First-principles data

Q: What does HISS give for a 2D slab of monoclinic TeSe2 (No. 5) (3L)?
A: The electron effective mass is 0.58 m_e.